Compound  Symmetry  Case  Functional  Work function φ [eV]
(100) CaGa₄ surface  I4/mmm  10.8 Å film  r2SCAN+D3(BJ)-ATM  3.97
Fe2CoNi3  Cmmm  (100) surface, 5.2 Å film  PBEsol  4.82